Calculations on the (0001) surface of Y2N (space group R-3m) with r2SCAN+rVV10 yield a surface energy σ of 1.09 J/m².
Calculations on the Lu15YO16Se8 (130) surface (space group #8) with r2SCAN yield a surface energy σ of 0.90 J/m².
With r2SCAN+rVV10, we obtain for the PdP4F12 (210) surface (space group #217) a surface energy σ of 0.11 J/m².
Calculations on the (10-1) surface of Tb2PtZn (space group P21/m) with r2SCAN yield a surface energy σ of 0.97 J/m².
Calculations on the Bi16O16(CO3)(SO3)7 (100) surface (space group #1) with r2SCAN yield a surface energy σ of 0.52 J/m².
With r2SCAN, we obtain for the Au2Ga2Sn (20-21) surface (space group #194) a surface energy σ of 0.77 J/m².
With r2SCAN+rVV10, we obtain for a (211)-oriented surface of iridium (Ir) a surface energy σ of 3.49 J/m².
Calculations on the Pb4ZnTiNb2O12 (010) surface (space group #6) with r2SCAN yield a surface energy σ of 0.53 J/m².
Calculations on the La2ZnO4 (110) surface (space group #62) with r2SCAN+rVV10 yield a surface energy σ of 0.95 J/m².
With r2SCAN+rVV10, we obtain for the MgBeSn2As4 (110) surface (space group #82) a surface energy σ of 0.84 J/m².
Calculations on the Cs2Bi2O5 (001) surface (space group #1) with r2SCAN (remark: may be polar) yield a surface energy σ of 0.27 J/m².
With r2SCAN+rVV10, we obtain for the In31HfTe16S32 (11-1) surface (space group #1) a surface energy σ of 0.47 J/m².
Calculations on the (201) surface of YbB4 (space group P4/mbm) with r2SCAN+rVV10 yield a surface energy σ of 2.29 J/m².
Calculations on the (312) surface of Mg4CdTe5 (space group I-4) with r2SCAN+rVV10 yield a surface energy σ of 0.45 J/m².
With r2SCAN, we obtain for the ZrTi2O (001) surface (space group #65) a surface energy σ of 2.35 J/m².
With r2SCAN, we obtain for the KMg2Cd2As3 (10-11) surface (space group #166) a surface energy σ of 0.51 J/m².
With r2SCAN, we obtain for the (101) surface of ZrHg (space group P4/mmm) a surface energy σ of 1.36 J/m².
With r2SCAN, we obtain for the YNiIn2 (010) surface (space group #63) (nonmagnetic calculation) a surface energy σ of 1.11 J/m².
With r2SCAN, we obtain for the Ti8O9 (11-1) surface (space group #12) a surface energy σ of 1.38 J/m².
With r2SCAN, we obtain for the Ta2Be3 (041) surface (space group #63) a surface energy σ of 2.99 J/m².
With r2SCAN, we obtain for the Ca6HfO8 (311) surface (space group #225) a surface energy σ of 1.45 J/m².
With r2SCAN, we obtain for the (101) surface of GeMoO4 (space group I41md) a surface energy σ of 0.92 J/m².
With r2SCAN+rVV10, we obtain for the Cu2GeTe2S (100) surface (space group #36) a surface energy σ of 0.32 J/m².
Calculations on the Ta2Nb2C3 (31-1) surface (space group #12) with r2SCAN yield a surface energy σ of 2.06 J/m².
Calculations on the Cu2MgO4 (101) surface (space group #88) with r2SCAN (remark: may be polar) yield a surface energy σ of 1.56 J/m².
Calculations on the La16NiSi11 (201) surface (space group #81) (nonmagnetic calculation) with r2SCAN (remark: perhaps lowered by a distortion) yield a surface energy σ of 0.94 J/m².
Calculations on the Li6Ba2Mg (31-1) surface (space group #12) with r2SCAN+rVV10 yield a surface energy σ of 0.47 J/m².
With r2SCAN+U, we obtain for the MgMo2O4 (311) surface (space group #227) (remark: may be polar) a surface energy σ of 1.79 J/m².
With r2SCAN, we obtain for the Pd2Se (211) surface (space group #62) a surface energy σ of 0.55 J/m².
Calculations on the (112) surface of Ti4ZnGe7 (space group I-4m2) with LDA yield a surface energy σ of 1.64 J/m².
With r2SCAN, we obtain for the UNi4Cu (111) surface (space group #216) a surface energy σ of 2.13 J/m².
Calculations on the Al2SiS (211) surface (space group #122) with r2SCAN yield a surface energy σ of 0.90 J/m².